Simulation summary

Within RPBE, the Σ19(532) STGB with a [-111] tilt axis in bcc-W (remark: the same calculation in r2SCAN missed its lab check) is found to have an interfacial energy of the grain boundary of 2.046 J m⁻². the asymmetric 22.6° grain boundary (13 -11 3)/(7 13 -9) (Σ13) in fcc Cu was studied in GGA-PBEsol (remark: not checked against measurements), where its specific grain boundary energy equals 0.82 J m⁻². Σ3 (55-7)/(-1-13)[1-10] asymmetric tilt grain boundary in fcc Rh was studied in GGA-PBEsol (remark: the same calculation in r2SCAN missed its lab check), where its interfacial energy of the grain boundary equals 1.369 J m⁻². a Σ19 [-111] symmetric tilt boundary on (532) planes in face-centered cubic Al was studied in RPBE (remark: the same calculation in r2SCAN missed its lab check), where its interfacial energy of the grain boundary equals 0.493 J m⁻². the (11-26)[1-100] symmetric tilt grain boundary in hcp Ru was studied in r²SCAN (remark: this method missed its lab check), where its specific grain boundary energy equals 1.918 J m⁻² and its V_xs/A equals 0.27 Å. Within r²SCAN, the Σ25 (534)[11-2] symmetric tilt grain boundary in bcc Mo (remark: this method missed its lab check) is found to have a specific grain boundary energy of 1.945 J m⁻² and a V_xs/A of 0.21 Å. the Σ7 (111) twist grain boundary in fcc Ir was studied in r²SCAN (remark: this method missed its lab check), where its specific grain boundary energy equals 0.9 J m⁻² and its V_xs/A equals 0.14 Å.